Computed values

Formula	Space group	Functional	Remark	Result
Cd<sub>2</sub>ZnSe<sub>3</sub>	Imm2	DFT (r2SCAN)	-	crystal density 5.48 g/cm³; energy relative to competing phases 9 meV atom⁻¹; cohesive energy E<sub>c</sub> 2.65 eV atom⁻¹
C6O3N6	P212121	r2SCAN+rVV10	-	crystal density 1.60 g/cm³; energy relative to competing phases 260 meV atom⁻¹; cohesive energy E<sub>c</sub> 5.75 eV atom⁻¹
Ga<sub>2</sub>Si<sub>2</sub>O<sub>7</sub> (100)	P2<sub>1</sub>/c	r2SCAN+rVV10	-	surface energy γ 0.93 J/m²
TbHI2	R3m	a thermal average over PBEsol's bands (fitted to HSE06's)	-	m*<sub>cond</sub> (electrons, HSE06 bands) 0.793 m_e
CdIn<sub>2</sub>Pb<sub>3</sub>	Cmmm	DFT (r2SCAN)	-	magnetic moment per atom 0.00 μ_B/atom
La<sub>4</sub>Bi<sub>2</sub>O	I4/mmm	DFT (r2SCAN)	-	second-highest principal plasma energy divided by the highest 1; solar absorptance of a flat surface 57 %; T<sub>vis</sub> (daylight, 10 nm thick film) 43 %; −ε′/ε″ (633 nm) 0.00; power reflection coefficient at 633 nm 36 %; difference in %R between polarizations (λ = 633 nm) 1 points
Ca<sub>2</sub>Si<sub>5</sub>N<sub>8</sub> (11-1)	Cc	r2SCAN+rVV10	may be polar	surface energy γ 2.34 J/m²
sillimanite (Al<sub>2</sub>SiO<sub>5</sub>)	Pnma	r2SCAN+rVV10	-	r2SCAN Boltzmann-transport lattice thermal conductivity κ<sub>l</sub> along the best-conducting direction at 300 K 27.98 W m⁻¹ K⁻¹